Calculated properties

DFT (PBEsol) gives Al<sub>4</sub>Ga<sub>2</sub>PAs<sub>5</sub> (Cm, monoclinic) a unit-cell parameter a of 14.78 Å, a b of 3.978 Å and a unit cell dimension c of 9.499 Å. DFT (PBEsol) predicts that MgCdS2 (Cm) has a unit-cell parameter a of 7.057 Å, a b of 4.075 Å, a unit cell dimension c of 6.574 Å, a crystal density of 3.528 g/cm³, a mean nearest-neighbor separation of 2.469 Å and a mean nearest-neighbour (NN) distance of sulfur for a coordination number of 4 of 2.486 Å. DFT (r2SCAN) gives Zn<sub>2</sub>CdO<sub>3</sub> (Cm, monoclinic) a unit-cell parameter a of 12.33 Å, a b of 3.337 Å, a unit cell dimension c of 7.954 Å and an interaxial angle β in the conventional cell of 103.8 deg. DFT (PBE) predicts that N substituting for O (site 5 of 5) in Pb2HfSnO6 (Amm2) (16.7% N) has a unit-cell parameter a of 4.176 Å, a b of 8.277 Å, a unit cell dimension c of 8.467 Å, an average distance from the dopant site to its 2 nearest neighbors of 2.189 Å and a change in average atomic volume of 1.792 %. DFT (PBEsol) gives Br on the S site (site 1 of 3) in Rb<sub>2</sub>GeS<sub>3</sub> (C2/m, monoclinic) (x_Br = 5.56%) a unit-cell parameter a of 13.51 Å, a b of 6.824 Å, a unit cell dimension c of 9.772 Å, a ⟨d<sub>NN</sub>⟩ at the dopant site of 2.818 Å and a change in average atomic volume of 1.476 %. DFT (r2SCAN) predicts that Si on the Sb site in half-Heusler CoZrSb (F-43m, cubic) (1 out of 8) has a unit-cell parameter a of 6.035 Å, an average distance from the dopant site to its 4 nearest neighbors of 2.559 Å and a change in average atomic volume of -1.516 %. DFT (PBEsol) predicts that Sn<sub>2</sub>GeSi<sub>3</sub>N<sub>8</sub> (R3m, rhombohedral) has a unit-cell parameter a of 5.808 Å, a unit cell dimension c of 14.60 Å, a crystal density of 5.914 g/cm³, a mean nearest-neighbor separation of 1.921 Å and a mean nearest-neighbour (NN) distance of tin for a coordination number of 4 of 2.059 Å. DFT (PBE) gives Be on the Ga site (site 3 of 3) in Ga<sub>3</sub>InAs<sub>2</sub>Sb<sub>2</sub> (P3m1, trigonal) (+1.6% (0001) epitaxial strain, dopant fraction 1/12) a unit-cell parameter a of 4.360 Å, a unit cell dimension c of 14.07 Å, an average distance from the dopant site to its 4 nearest neighbors of 2.483 Å and a change in average atomic volume of -0.495 %.